With PBE, we obtain for a Zr atom occupying a Hf lattice site (Zr_Hf) in scheelite-type HfGeO₄ (on 1 of 4 sublattice sites) a lattice constant a of 4.903 Å, a lattice constant c of 10.65 Å, a mean distance from the doped site to its 8 nearest neighbours of 2.222 Å and a change in volume per atom of 0.259 %.
Calculations on Mg4ZnCd2O7 (Cm) with r2SCAN yield a mean distance from Zn to its 6 nearest neighbours of 2.196 Å and a mean distance from Cd to its 6 nearest neighbours of 2.280 Å.
With HSE06@PBE, we obtain for a 2D slab of Sb₂S₃ (Pnma, orthorhombic) (2 ML) an ionization potential of 5.70 eV.
With HSE06@PBE, we obtain for a 2D slab of ordered GaTe₀.₅Se₀.₅ (R3m, rhombohedral) (2 ML) (remark: doubtful) an ionization potential of 5.16 eV.